DFT (r2SCAN) run on CoNi2B (Cmcm) finished: unscreened Drude plasma frequency ħω_p = 4.95 eV, smallest principal Drude plasma energy ħω_p = 4.77 eV, lowest plasmon energy = 16.50 eV, −Re(ε)/Im(ε) at a wavelength of 633 nm = 0.46, opaque-surface solar absorptance α_sol = 37 %, T_lum (film thickness 10 nm) = 28 %
DFT (r2SCAN) run on In3Ag2Sc3 (P-62m) finished: unscreened Drude plasma frequency ħω_p = 3.99 eV, smallest principal Drude plasma energy ħω_p = 3.11 eV, lowest plasmon energy = 12.31 eV, −Re(ε)/Im(ε) at a wavelength of 633 nm = 0.22, opaque-surface solar absorptance α_sol = 41 %, T_lum (film thickness 10 nm) = 31 %